In the lab, bulk CuS2 (pyrite, Pa-3) shows a band gap of 0 eV (a metal, no gap). According to HISS, CuS<sub>2</sub>(11-20) in R-3m, no. 166 (12.7 Å thin film) has a computed band gap of 0.0 eV.